Relaxed structures from a DFT study of Cu on Ga's site next to Si on As's site in GaAs (F-43m)

They can include metastable forms, forms that only their symmetry keeps from distorting, and reference structures, such as a clean host or a free molecule. Many lattices were held, and may come from another functional. Learned potentials proposed many of the starting structures, and made any amorphous part.

A supercell with the defect (107 As, 1 Cu, 107 Ga and 1 Si atoms, charge -1), relaxed in r2SCAN:
216
Lattice="0 0 -17.0037 17.0042 0 0 0 -17.0043 0" pbc="T T T"
Ga 5.657 -17.002 -16.999
Ga 2.855 -14.165 -16.98
Ga 17.002 -5.657 -16.999
Ga 14.165 -2.855 -16.979
Ga 2.75 -2.749 -16.983
Cu 16.95 -16.95 -16.949
As 1.466 -15.677 -15.686
As 15.676 -1.465 -15.685
As 7.087 -15.587 -15.587
As 12.791 -15.607 -15.612
As 9.931 -12.761 -15.59
As 15.606 -12.791 -15.613
As 4.269 -12.735 -15.581
As 1.418 -9.922 -15.589
As 7.093 -9.918 -15.585
As 12.761 -9.931 -15.59
As 4.253 -7.088 -15.585
As 9.918 -7.093 -15.585
As 15.587 -7.087 -15.587
As 1.424 -4.266 -15.567
As 7.087 -4.253 -15.585
As 12.735 -4.27 -15.581
As 4.267 -1.425 -15.566
As 9.922 -1.418 -15.589
Ga 2.85 -16.985 -14.179
Ga 0.052 -14.237 -14.245
Ga 5.673 -14.168 -14.167
Ga 11.363 -14.19 -14.19
Ga 14.19 -11.364 -14.19
Ga 2.841 -11.335 -14.169
Ga 8.512 -11.342 -14.173
Ga 0.002 -8.505 -14.173
Ga 5.672 -8.503 -14.17
Ga 11.342 -8.512 -14.173
Ga 2.834 -5.677 -14.164
Ga 8.503 -5.672 -14.17
Ga 14.168 -5.673 -14.167
Ga 5.677 -2.834 -14.164
Ga 11.335 -2.841 -14.169
Ga 16.984 -2.849 -14.179
Ga 14.236 -0.052 -14.244
Ga 8.505 -0.002 -14.173
As 9.931 -15.591 -12.761
As 15.613 -15.614 -12.799
As 1.423 -12.779 -12.78
As 7.093 -12.753 -12.752
As 12.763 -12.764 -12.763
As 9.923 -9.923 -12.754
As 15.59 -9.931 -12.761
As 12.753 -7.094 -12.752
As 4.253 -4.253 -12.751
As 1.421 -1.421 -12.77
As 12.778 -1.424 -12.779
As 4.264 -15.585 -12.743
As 4.253 -9.916 -12.748
As 1.417 -7.092 -12.747
As 7.085 -7.085 -12.749
As 9.916 -4.253 -12.748
As 15.585 -4.264 -12.743
As 7.092 -1.417 -12.747
Ga 14.192 -14.192 -11.368
Ga 0.006 -11.354 -11.354
Ga 0.011 -0.012 -11.352
Ga 11.354 -0.006 -11.353
Ga 2.84 -14.173 -11.339
Ga 8.512 -14.174 -11.341
Ga 5.672 -11.337 -11.336
Ga 11.344 -11.344 -11.343
Ga 2.834 -8.502 -11.33
Ga 8.504 -8.504 -11.337
Ga 14.173 -8.512 -11.341
Ga -0.001 -5.674 -11.332
Ga 5.665 -5.665 -11.331
Ga 11.337 -5.672 -11.336
Ga 2.829 -2.829 -11.344
Ga 8.501 -2.834 -11.33
Ga 14.173 -2.84 -11.339
Ga 5.674 0.001 -11.332
As 1.418 -15.59 -9.923
As 7.091 -15.586 -9.919
As 12.764 -15.592 -9.933
As 4.252 -12.751 -9.918
As 9.923 -12.754 -9.923
As 15.592 -12.764 -9.933
As 1.416 -9.923 -9.922
As 7.085 -9.918 -9.917
As 12.754 -9.923 -9.923
As 4.248 -7.08 -9.91
As 9.917 -7.085 -9.917
As 15.586 -7.091 -9.919
As 12.751 -4.252 -9.918
As 1.417 -4.25 -9.919
As 7.079 -4.248 -9.91
As 4.25 -1.417 -9.919
As 9.922 -1.417 -9.921
As 15.59 -1.418 -9.923
Ga 8.5 -17.001 -8.5
Ga 0.003 -14.176 -8.504
Ga 5.67 -14.171 -8.502
Ga 11.344 -14.174 -8.513
Ga 2.833 -11.333 -8.501
Ga 8.504 -11.337 -8.504
Ga 14.174 -11.344 -8.513
Ga 5.666 -8.499 -8.498
Ga 11.336 -8.504 -8.504
Ga 17.001 -8.5 -8.499
Ga 2.829 -5.657 -8.49
Ga 8.498 -5.666 -8.498
Ga 14.171 -5.67 -8.502
Ga 0.001 -2.831 -8.5
Ga 5.657 -2.829 -8.49
Ga 11.333 -2.834 -8.501
Ga 2.831 -0.001 -8.5
Ga 14.175 -0.003 -8.504
As 4.25 -15.585 -7.085
As 9.92 -15.586 -7.094
As 15.588 -15.588 -7.085
As 7.084 -12.75 -7.086
As 12.754 -12.754 -7.094
As 1.416 -12.749 -7.09
As 4.248 -9.912 -7.081
As 9.918 -9.918 -7.086
As 15.586 -9.92 -7.094
As 1.411 -7.072 -7.073
As 7.079 -7.079 -7.08
As 12.75 -7.085 -7.086
As 4.234 -4.234 -7.062
As 9.912 -4.248 -7.081
As 15.585 -4.25 -7.085
As 1.413 -1.413 -7.08
As 7.072 -1.411 -7.073
As 12.749 -1.416 -7.09
Ga 11.332 -17.002 -5.674
Ga 17.001 -17.002 -5.651
Ga 2.83 -14.166 -5.671
Ga 8.504 -14.17 -5.673
Ga 14.168 -14.168 -5.67
Ga 5.665 -11.332 -5.666
Ga 11.338 -11.338 -5.673
Ga 17.002 -11.332 -5.673
Ga 2.829 -8.492 -5.659
Ga 8.499 -8.499 -5.667
Ga 14.17 -8.504 -5.673
Ga 5.658 -5.658 -5.659
Ga 11.332 -5.665 -5.666
Ga 8.492 -2.829 -5.659
Ga 14.166 -2.83 -5.671
Ga 5.642 -16.999 -5.64
Ga 16.999 -5.641 -5.64
Ga 2.813 -2.814 -5.627
As 1.416 -15.566 -4.256
As 7.088 -15.585 -4.253
As 12.74 -15.583 -4.264
As 4.252 -12.751 -4.253
As 9.916 -12.75 -4.255
As 15.583 -12.741 -4.264
As 1.417 -9.919 -4.251
As 12.75 -9.917 -4.255
As 15.585 -7.088 -4.253
As 12.751 -4.253 -4.253
As 9.919 -1.417 -4.251
As 15.566 -1.416 -4.256
As 7.081 -9.912 -4.249
As 4.238 -7.066 -4.239
As 9.912 -7.081 -4.249
As 1.378 -4.197 -4.195
As 7.067 -4.239 -4.24
As 4.197 -1.379 -4.196
Ga 14.174 -16.972 -2.838
Ga 5.68 -14.161 -2.835
Ga 11.336 -14.168 -2.841
Ga 16.972 -14.175 -2.838
Ga 2.829 -11.342 -2.829
Ga 8.503 -11.33 -2.835
Ga 14.168 -11.337 -2.841
Ga 0.001 -8.502 -2.831
Ga 5.66 -8.491 -2.83
Ga 11.33 -8.503 -2.835
Ga 8.491 -5.66 -2.83
Ga 14.161 -5.679 -2.835
Ga 2.817 -5.633 -2.817
Ga 5.633 -2.818 -2.817
Ga 11.342 -2.829 -2.829
Ga 8.502 -0.001 -2.831
Ga 2.734 -16.966 -2.721
Ga 16.965 -2.733 -2.721
As 15.663 -15.663 -1.436
As 4.271 -15.558 -1.419
As 9.923 -15.589 -1.418
As 1.421 -12.766 -1.421
As 12.763 -12.763 -1.423
As 7.094 -12.746 -1.418
As 4.251 -9.918 -1.418
As 9.919 -9.92 -1.417
As 15.589 -9.923 -1.418
As 1.414 -7.082 -1.414
As 7.075 -7.075 -1.412
As 12.746 -7.094 -1.418
As 9.918 -4.251 -1.418
As 15.558 -4.271 -1.418
As 4.211 -4.211 -1.383
As 7.082 -1.414 -1.414
As 12.766 -1.421 -1.421
Si 1.339 -1.338 -1.315
Ga 14.218 -14.219 -0.061
Ga 8.506 -14.174 -0.002
Ga 0.01 -11.349 -0.009
Ga 5.677 -11.329 0
Ga 11.345 -11.345 -0.008
Ga 2.833 -8.501 0
Ga 8.499 -8.499 -0.002
Ga 14.174 -8.506 -0.002
Ga 11.328 -5.678 0
Ga 5.648 -5.648 0.001
Ga 8.501 -2.833 0
Ga 11.349 -0.01 -0.009
